TiVSi4(010) (space group Amm2, no. 38), d_slab = 3.5 Å | DFT (PBE) | vacuum work function: 4.6 eV